DFT results

| compound | case | method | remark | dissociation energy at 0 K [eV] |
|---|---|---|---|---|
| the gas-phase dissociation SiCl2(OSiH3)⁻ → SiCl(OSiH3)⁻ + Cl | - | ωB97M-V//ωB97X-D3(BJ) | not checked against measurements | 4.85 |
| the gas-phase dissociation Rh(EtCp)(CO)2⁺ → Rh(EtCp)(CO) + CO⁺ | - | ωB97M-V//ωB97X-D3(BJ) | not checked against measurements; a ground state's spin is unsure | 9.24 |
| gas-phase dissociation TiCp(OH)⁺ → TiCp + OH⁺ | - | ωB97M-V//ωB97X-D3(BJ) | not checked against measurements; a ground state's spin is unsure | 12.41 |
| the gas-phase dissociation CF3CH2CH3⁺ → CF3⁺ + C2H5 | parent molecule: 1,1,1-trifluoropropane | ωB97M-V//ωB97X-D3(BJ) | not checked against measurements | 1.77 |
| gas-phase dissociation BCl3(NMe3)⁺ (in loosely held pieces) → BCl3⁺ + NMe3 | - | ωB97M-V//ωB97X-D3(BJ) | not checked against measurements | 3.94 |
| gas-phase dissociation PH2(OiPr)⁺ → PH2⁺ + OiPr | - | ωB97M-V//ωB97X-D3(BJ) | not checked against measurements | 4.51 |
| the gas-phase dissociation AlClBr2⁺ → AlClBr + Br⁺ | - | ωB97M-V//ωB97X-D3(BJ) | not checked against measurements | 5.38 |
| gas-phase dissociation HfF2(NMe2)2⁺ → HfF2(NMe2)⁺ + NMe2 | - | ωB97M-V//ωB97X-D3(BJ) | not checked against measurements | 3.09 |
| dissociation of gaseous ScBr3⁺ into ScBr2 and Br⁺ | - | ωB97M-V//ωB97X-D3(BJ) | not checked against measurements; unsure, as CCSD(T) disagrees | 5.83 |
| rearranged CoOBr⁺ → CoO⁺ + Br (gas phase) | - | ωB97M-V//ωB97X-D3(BJ) | not checked against measurements; unsure, as CCSD(T) disagrees | 2.04 |
| gas-phase dissociation InMe2(hfac)⁺ → InMe(hfac) + CH3⁺ | hfac: hexafluoroacetylacetonato | ωB97M-V//ωB97X-D3(BJ) | not checked against measurements | 3.73 |
| gas-phase dissociation AlMe2(hfac)⁻ → AlMe2 + hfac⁻ | hfac: hexafluoroacetylacetonato | ωB97M-V//ωB97X-D3(BJ) | not checked against measurements | 4.36 |
| gas-phase dissociation (CH2SiH2)2⁺ → C2H7Si2⁺ (SMILES [CH]1[SiH2]C[SiH2]1) (rearranged) + H | parent molecule: 1,3-disilacyclobutane | ωB97M-V//ωB97X-D3(BJ) | not checked against measurements | 1.48 |
| gas-phase dissociation LaCp3⁺ → LaCp2⁺ + Cp | - | ωB97M-V//ωB97X-D3(BJ) | not checked against measurements | 1.42 |
| gas-phase dissociation ZrCl3(NHMe)⁺ → ZrCl3 + NHMe⁺ (rearranged) | - | ωB97M-V//ωB97X-D3(BJ) | not checked against measurements | 0.93 |
| loss of neutral CO from AlF3(CO)⁻ to form AlF3⁻ in the gas phase | - | ωB97M-V//ωB97X-D3(BJ) | not checked against measurements | 0.99 |